Simulation summary

[rev-vdW-DF2//r2SCAN+rVV10] α-cristobalite SiO2(101) with a single-silanol surface concentration of 4.9 × 10¹⁴ cm⁻², reaction Ta-O-H* + LaCp3 → Ta-O-La(C5H5)2* + CpH (next cycle's ligand exchange; following O-H* + TaCl5 → O-TaCl4* + HCl and then O-TaCl4* + H2O → O-TaCl3(OH)* + HCl and then O-TaCl3(OH)* + H2O → O-TaCl2(OH)2* + HCl and then O-TaCl2(OH)2* + H2O → O-TaCl(OH)3* + HCl and then O-TaCl(OH)3* + H2O → O-Ta(OH)4* + HCl; the grafted Ta is bonded to one O and one OH of the surface), 1.63 nm² cell (remark: r2SCAN+rVV10 missed its lab check on barriers): activation barrier (from the adsorbed state) = 0.26 eV, transition-state energy (relative to the separated reactants) = -1.18 eV, reverse barrier (from the adsorbed products) = 0.37 eV, overall barrier (largest rise from any state to a later one, desorption included) = 0.70 eV